First-principles data

pre-reaction complex of the gas-phase protolysis Al(CH3)2Cl + HN(CH3)2 → Al(N(CH3)2)(CH3)Cl + CH4, S = 0; ωB97X-D3(BJ); r_H–C (bond formed during the reaction) 3.27 angstrom; Mayer bond order of the H–C bond formed in the reaction 0.00
the gas-phase oxidative addition Mo(EtCp)2 + H2 → MoH2(EtCp)2; ωB97M-V//ωB97X-D3(BJ) (remark: this method missed its lab check on transition metals' reaction enthalpies); ΔH_rxn at 298 K -106.6 kJ/mol; Gibbs free energy change for the reaction at 100 °C and 1 bar -54.4 kJ/mol; Gibbs free energy change for the reaction at 200 °C and 1 bar -40.2 kJ/mol; Gibbs free energy change for the reaction at 300 °C and 1 bar -25.7 kJ/mol; Gibbs free energy change for the reaction at 400 °C and 1 bar -11.3 kJ/mol
2H-tungsten diselenide, point defect La_{W}; DD-RSH-CAM (remark: the carriers may be the host's own; not converged with the cell's size; unreliable, as a larger cell changes the relaxation energy greatly; this method missed its lab check on levels); structural relaxation energy after a defect of charge 0 captures an electron 0.10 eV
Mg→Rh substitution (Mg in place of Rh) at the Σ3 (112)[1-10] symmetric tilt GB in CsCl-structure RhAl, solute on the roomiest Rh site, 0.87 nm² of boundary per solute atom; r²SCAN (remark: not checked against measurements); ΔE_seg from a substitutional site in bulk RhAl (negative = attractive) -0.47 eV